First-principles data

the reaction MoF6* → MoF5* + F* on Mo(110) precovered with 10.7 NH per nm², 1.12 nm² cell by harmonic transition-state theory on optB88-vdW//rev-vdW-DF2 (remark: the same calculation in rev-vdW-DF2 missed its lab check on clean surfaces' barriers; DFT didn't follow the whole path; may be too fast, as any rise to the separated fragments isn't counted) => log10 of the forward rate constant in s⁻¹ (200 °C) 1.6, log10 of the forward rate constant in s⁻¹ (300 °C) 3.2, log10 of the forward rate constant in s⁻¹ (400 °C) 4.3
the reaction CH3C(CH)CHC(CH3)CH2O* + O* → CH3C(C)CHC(CH3)CH2O* + OH* on Ru(10-11) by harmonic transition-state theory on optB88-vdW//rev-vdW-DF2 (remark: the same calculation in rev-vdW-DF2 missed its lab check on barriers) => log10 of the forward rate constant in s⁻¹ (200 °C, per site at unit coverages) 0.8, log10 of the forward rate constant in s⁻¹ (300 °C, per site at unit coverages) 3.0, log10 of the forward rate constant in s⁻¹ (400 °C, per site at unit coverages) 4.6, log10 of the backward rate constant in s⁻¹ (300 °C, per site at unit coverages) 3.9
HCl* → Cl* + H* on Cl-precovered Rh(111) (7.0 Cl atoms/nm²), 1.01 nm² cell by harmonic transition-state theory on optB88-vdW//rev-vdW-DF2 (remark: the same calculation in rev-vdW-DF2 missed its lab check on clean surfaces' barriers) => log10 of the forward rate constant in s⁻¹ (200 °C) 8.2, log10 of the forward rate constant in s⁻¹ (300 °C) 8.9, log10 of the forward rate constant in s⁻¹ (400 °C) 9.3, log10 of the backward rate constant in s⁻¹ (300 °C, per site at unit coverages) 8.3
SiClOC(CH3)(CHC(CH3)(O))(ads) → acac(ads) + SiCl(ads) on CoSi2(110) (Co/Si-terminated), acac: acetylacetonate by harmonic transition-state theory on optB88-vdW//rev-vdW-DF2 (remark: the same calculation in rev-vdW-DF2 missed its lab check on barriers) => log10 of the forward rate constant in s⁻¹ (200 °C) 4.6, log10 of the forward rate constant in s⁻¹ (300 °C) 6.0, log10 of the forward rate constant in s⁻¹ (400 °C) 7.1, log10 of the backward rate constant in s⁻¹ (300 °C, per site at unit coverages) 5.2